{"formula": "O_i in a-In-Ga-O (In:Ga = 1:5)", "case": "averaged across sites", "xc": "DD-PBE0", "remark": "a learned potential made the glass; not checked against measurements; a lower hop is often missed", "lowest single-hop barrier (charge -2, the spare oxide ion moves on) [eV]": 0.92}
{"formula": "Ga2O3 with an amorphous structure", "case": "Ga atom (bonded to 5 O at 1.82 to 2.18 Å), no defects, quench #7", "xc": "HSE06 on r2SCAN geometries", "remark": "such values missed their lab check; a learned potential made the glass", "C_Q(⁷¹Ga) [MHz]": -21.5}
{"formula": "the reaction Cu(hfac)(cod)* → Cu(cod)* + hfac* on Al-terminated θ-CuAl2(001) precovered with 3.8 CH3 per nm²", "case": "1.83 nm² cell, cod: 1,5-cyclooctadiene, hfac: hexafluoroacetylacetonate", "xc": "rev-vdW-DF2", "remark": "the surface itself rearranges; the search may have missed a lower arrangement of the layer", "breaking Cu-O bond distance at the TS [angstrom]": 2.94, "magnitude of the imaginary frequency at the transition state in the rigid-slab approximation [cm^-1]": 20, "Bader charge on the adsorbate in the transition state (net) [e]": -2.73, "ZPE(TS) − ZPE(reactant state) [eV]": -0.01}
{"formula": "ordered Ga0.75Al0.25P", "sg": "P-43m", "case": "interstitial gold atom (Au(i)), ordered compound, μi set to the pure elements", "xc": "rev-vdW-DF2 with HSE06 band edges", "remark": "a lower state may be missing; not checked against measurements", "formation energy (EF = Eg/2) [eV]": 3.03, "most stable charge state with the Fermi level at midgap [e]": 1}